CaCs3F7 (#8); r2SCAN meta-GGA; average electron effective mass: 23.00 m_e